Calculations on a surface Mo atom (bonded to 10 Mo, and to S of the adsorbate; level with the adsorbate-free surface's top heavy atom; one of 4 alike) beside adsorbed atomic S on adsorbate-free Mo(110) (coverage 0.89 per nm²) with RPBE ΔSCF on r²SCAN+rVV10 geometries yield a core-level Mo 3d5/2 binding energy (from the Fermi level, calibrated to one measured line) of 227.79 eV and a core-level Mo 3d5/2 binding-energy shift (relative to the substrate's own line) of -0.11 eV.